First-principles data

Crystal & System & Method & Remark & Core-level C 1s binding-energy shift (relative to C bonded to H and 2 C in gaseous SiPh(OMe)3, 1.39 and 1.40 Å from its heavy neighbours) [eV] & Initial-state part of the C 1s shift (relative to C bonded to H and 2 C in gaseous SiPh(OMe)3, 1.39 and 1.40 Å from its heavy neighbours) [eV] & Final-state (screening) part of the C 1s shift (relative to C bonded to H and 2 C in gaseous SiPh(OMe)3, 1.39 and 1.40 Å from its heavy neighbours) [eV] \\
\hline
amorphous SiO2 with 4.1 OH per nm² & C atom (in C7H8OSi; bonded to H and 2 C; one of 5 alike) of the adsorbed product of the step O-H* + O-SiPh(OMe)2* → (O)2SiPh(OMe)* + MeOH (earlier: SiPh(OMe)3 binds at O-H and loses OMe as MeOH), coverage 0.69 per nm² & r2SCAN ΔSCF on r2SCAN+rVV10 geometries & not checked against measurements; one small patch, and a learned potential made the glass; the surface is metastable, as it has a lower form; the product may have lower forms & 0.25 & 0.75 & -0.50 \\